DFT results

r2SCAN run on monoclinic HgIn2PbBr4 [C2/m, #12] finished: calculated energy gap = 1.44 eV
PBEsol run on NbVF6 [I4/mmm], +3% biaxial strain in the (001) plane finished: calculated energy gap = 0.00 eV
r2SCAN run on Ni2SnIn [P4/mmm] finished: calculated energy gap = 0.00 eV
DD-r2SCANH run on triclinic Cd2SiSeS3 [P1, #1] finished: calculated energy gap = 3.33 eV